DFT results

* YTa7Se4 (Imm2), far pair: HSE06+D3(BJ) DOS within ~0.4 eV of E_F 0.323 states/eV per atom
* Mg4Pd3 (R-3, No. 148), substitutional Ag impurity at the Pd site, 1 out of 12: HSE06 (remark: doubtful) DOS within ~0.4 eV of E_F 0.322 states/eV per atom
* WPdNi4 (F-43m), neutral W vacancy, 24-atom cell: PBEsol DOS within ~0.4 eV of E_F 1.080 states/eV per atom
* MgY2Sn9 (P4/mmm), Lu substituting for Y, 1 in 4: r2SCAN DOS within ~0.4 eV of E_F 0.435 states/eV per atom
* TiSi (Cmcm): BEEF-vdW DOS within ~0.4 eV of E_F 0.480 states/eV per atom
* PPb3Zr5 (P6_3/mcm, No. 193), substitutional S impurity at the P site, 1 out of 4: PBEsol DOS within ~0.4 eV of E_F 0.536 states/eV per atom
* Co3Hg2ZnZr3 (Amm2, No. 38): PBEsol DOS within ~0.4 eV of E_F 0.841 states/eV per atom, spin polarization near E_F -3.58 %, G_Hill 46.48 GPa, VRH-averaged elastic modulus E 126.0 GPa, highest Γ-point phonon frequency of the simulation cell 259.7 cm-1, maximum atom-resolved spin moment 0.460 Bohr magnetons
* STi (P6_3/mmc, No. 194), substitutional Bi impurity at the Ti site, 1 out of 18: TM DOS within ~0.4 eV of E_F 0.655 states/eV per atom
* Sn2Ta (I4/mcm, No. 140), neutral Ta vacancy, supercell of 24 atoms: r2SCAN+rVV10 DOS within ~0.4 eV of E_F 0.566 states/eV per atom
* Ag2Zn3Al2 (C2/m): PBEsol DOS within ~0.4 eV of E_F 0.305 states/eV per atom
* CoFe3NiPt (Amm2, No. 38): GAM DOS within ~0.4 eV of E_F 0.883 states/eV per atom, spin polarization near E_F -69.30 %, maximum atom-resolved spin moment 2.938 Bohr magnetons
* Al6CoNi6Pt2Ru (Imm2, No. 44): r2SCAN DOS within ~0.4 eV of E_F 0.601 states/eV per atom, mixing energy relative to CoPtNi3Al3 and RuPtNi3Al3 in the Amm2 structure 0.353 meV per atom
* Rh3SiY2 (R-3m, No. 166), neutral Y on the Rh site, supercell of 24 atoms: mBEEF DOS within ~0.4 eV of E_F 0.513 states/eV per atom
* CNTaW (P-6m2, No. 187), neutral W vacancy (next to 6 C), supercell of 32 atoms: HSE06 DOS within ~0.4 eV of E_F 0.163 states/eV per atom
* Cu4NaSe4 (P-3m1, No. 164): r2SCAN DOS within ~0.4 eV of E_F 0.280 states/eV per atom
* Ag3In (C2/m), neutral N interstitial, 32-atom cell: HISS DOS within ~0.4 eV of E_F 0.229 states/eV per atom